1. MgAl2GeN4 (Pm, No. 6), neutral Mg-on-Ge antisite defect (Mg_Ge), supercell of 32 atoms: HSE06 calculated max. energy gap near EF 2.923 eV, calculated HOMO-LUMO gap 0.217 eV, net magnetic moment of the simulation cell (spin only) 2 Bohr magnetons, maximum local spin moment 0.844 Bohr magnetons
2. Hf2Mo3Cr (R-3m, No. 166), neutral Mo-on-Cr antisite defect (Mo_Cr), supercell size: 24 atoms, reference: pure elements: GGA-PBEsol formation energy E_f -0.1 eV